Simulation summary

Calculations on the band of the skeletal bend at N bonded to two C and Hf (mixed with the Hf-N stretch of N bonded to two C and Hf; rock of CH3 bonded to N; one mode per cell) at the reacting site after the step O-H* + HfCp(NMe2)3 → O-Hf(C5H5)(NMe2)2* + HNMe2 on (101) surface of α-cristobalite SiO2 with 4.9 Q³ silanols/nm² (lateral cell size 1.6 nm²) with r²SCAN+rVV10 (remark: such values missed their lab check in r2SCAN+rVV10; the product may have lower forms) yield a vibrational frequency in the harmonic approximation of 498 cm^-1 and a harmonic frequency with H replaced by D of 438 cm^-1.

With r²SCAN+rVV10, we obtain for the band of the skeletal bend at Mo bonded to five F and O (one mode per cell) at the reacting site before the step O-MoF5* + H2O → O-MoF4(OH)* + HF (earlier: MoF6 binds at O-H and loses F as HF) on hydroxyl-covered (0001) face of alpha-Al2O3 with 15.3 bridged OH groups/nm² (lateral cell size 1.4 nm²) (remark: such values missed their lab check in r2SCAN+rVV10; less sure, as it couples to atoms that were held) a vibrational frequency in the harmonic approximation of 316 cm^-1 and a harmonic frequency with H replaced by D of 314 cm^-1.

Calculations on the (Zn_Si–B_Si) defect complex in diamond cubic Si (No. 227) (charge -1, C3v symmetry, local vibrational mode: the only one, 2-fold degenerate) with DFT (r2SCAN) yield a vibrational frequency in the harmonic approximation of 684 cm^-1, a harmonic frequency calculated in the 64-atom host supercell with one k-point of 672 cm^-1 and a harmonic LVM frequency for ¹⁰B instead of ¹¹B at the defect B site of 711 cm^-1.

With rev-vdW-DF2, we obtain for the band of the rock of CH3 bonded to C (mixed with the C-C stretch of CH2 bonded to C and Si; C-C stretch of CH3 bonded to C; the lower in wavenumber of 2 such; one mode per cell) at the reacting site after the step N-H* + Si(nPr)Cl3 → N-Si(nPr)Cl2* + HCl on (0001) surface of β-Si3N4 bearing 6.0 NH2 and 6.0 NH per square nanometer (lateral cell size 1.5 nm²) (remark: such values missed their lab check in r2SCAN+rVV10; the product may have lower forms) a vibrational frequency in the harmonic approximation of 883 cm^-1.

With r²SCAN+rVV10, we obtain for the band of the umbrella of SiH3 bonded to Si (one mode per cell) at the reacting site after the step Si2H6(g) → Si2H5* + H* (at two bonded surface atoms (bare Ge and bare Ge)) on otherwise H-saturated Ge(110) surface (lateral cell size 1.4 nm²) (remark: the product may have lower forms) a vibrational frequency in the harmonic approximation of 863 cm^-1 and a harmonic frequency with H replaced by D of 637 cm^-1.

Calculations on C on O's site next to Ta on Hf's site in monoclinic HfO2 (P21/c) (charge +2, at a 3-fold site of O, C1 symmetry, local vibrational mode: the only one, mainly a stretch of O-C) with RPBE at r²SCAN's lattice (remark: its lab check passed, but had no case like this) yield a vibrational frequency in the harmonic approximation of 915 cm^-1.

Calculations on the band of the Si-H stretch of SiH bonded to three C (the higher in wavenumber of 2 such; 2 modes per cell) at the reacting site after the step Si-H* + HfCl4 → Si-HfCl3* + HCl on 4H-SiC(0001), with one H on each top Si atom (1.0 nm² cell) with DFT (PBEsol) (remark: the product may have lower forms) yield an intensity-weighted band centre (harmonic) of 2155 cm^-1.

Calculations on the band of the antisymmetric Si-Cl stretch of Cl bonded to Si (one mode per cell) at the reacting site after the step SiH2Cl2(g) → SiHCl2* + H* (at the two atoms of one dimer (bare Si and bare Si)) on clean Si0.25Ge0.75(001)-2×1 (lateral cell size 2.5 nm²) with DFT (PBEsol) (remark: the product may have lower forms) yield a vibrational frequency in the harmonic approximation of 550 cm^-1.

With RPBE at r²SCAN's lattice, we obtain for O_i in wurtzite GaN (No. 186) (charge 0, Cs symmetry, local vibrational mode: the 3rd highest of 3, in a phonon gap) (remark: its lab check passed, but had no case like this) a vibrational frequency in the harmonic approximation of 369 cm^-1.